We ran r²SCAN+rVV10 on the etch step (*O)3SiF + H2O(g) → (*O)2SiF(OH) + *OH (H2O breaking the Si-O back bond) on α-cristobalite SiO2(101) with 4.9 single silanols per nm² (1.63 nm² cell) and found that its r(Si-O) at the TS, bond formed is 1.79 angstrom, its r(O-H) at the TS, bond formed is 1.26 angstrom, its interatomic O-H distance in the activated complex (bond cleaved by the reaction) is 1.16 angstrom, its interatomic Si-O distance in the activated complex (bond cleaved by the reaction) is 1.85 angstrom and its lower bound on the barrier's imaginary frequency along the reaction coordinate at the transition state is 973 cm^-1.